{"formula": "orthorhombic ordered Sn0.125Si0.875", "sg": "Pmm2", "xc": "LDA", "calculated minimum vertical band gap [eV]": 0.287}
{"formula": "Ir3Zn", "sg": "I4/mmm", "xc": "r2SCAN", "density of states within about 0.2 eV of the Fermi energy [states/eV per atom]": 0.522, "mean Fermi speed [10⁵ m/s]": 4.908, "Drude ħω_p (rms average over x, y and z) [eV]": 5.176, "Drude ħω_p (ab-plane component) [eV]": 5.645, "Drude plasma energy ħω_p along the c axis [eV]": 4.076, "direction-averaged ρλ [10⁻¹⁶ Ω m²]": 10.39}
{"formula": "tetragonal FeMn3Al4", "sg": "P4/mmm", "xc": "LDA", "remark": "doubtful: it includes the strain energy of another functional's geometry", "formation energy per atom [eV per atom]": -0.2}
{"formula": "GaB3N2As2", "sg": "Imm2", "xc": "r²SCAN+D3(BJ)", "crystal density [g/cm^3]": 3.748, "mean NN distance [Å]": 1.762, "a-axis lattice constant [Å]": 3.080, "length of lattice vector b [Å]": 16.16, "c-axis lattice parameter [Å]": 4.985, "average As-site bond length (3 nearest neighbors) [Å]": 1.944}
{"formula": "orthorhombic BaSnSSe", "sg": "Pmm2", "case": "lattice parameters set to SrSnSSe values", "xc": "HSE06", "calculated minimum vertical band gap [eV]": 0.421}
{"formula": "orthorhombic cadmium metavanadate", "sg": "Amm2", "lab value": "CdV2O6 (C2/m): density = 4280 kg/m³", "xc": "HSE06", "crystal density [g/cm^3]": 3.347, "mean NN distance [Å]": 1.764, "a-axis lattice constant [Å]": 5.165, "length of lattice vector b [Å]": 5.864, "c-axis lattice parameter [Å]": 10.17, "average Cd-site bond length (5 nearest neighbors) [Å]": 2.240}
{"formula": "hexagonal Fr6O2IBr", "sg": "P-6m2", "xc": "r2SCAN", "formation energy per atom [eV per atom]": -1.5}
{"formula": "SrInCuS3", "sg": "Cmcm", "xc": "HSEsol", "calculated band gap [eV]": 1.5}
{"formula": "trigonal ordered VS0.5Te1.5", "sg": "P-3m1", "xc": "HSE06", "density of states within about 0.4 eV of the Fermi energy [states/eV per atom]": 0.208, "spin polarisation near the Fermi level [%]": 11.13, "largest atomic spin magnetic moment [Bohr magnetons]": 1.416}
{"formula": "tetragonal Y2LuGaN", "sg": "P4/mmm", "xc": "PBEsol", "cell volume per atom [Å^3/atom]": 20}
{"formula": "tetragonal MgScRh", "sg": "I4mm", "xc": "HSE06", "bulk modulus B [GPa]": 78}
{"formula": "tetragonal La2FeAlO6", "sg": "I4/m", "case": "ε_biax = +3% in the (001) plane", "xc": "HSE06", "remark": "not the ground state; without LO-TO splitting", "maximum zone-center phonon frequency (no LO-TO splitting) [cm⁻¹]": 740}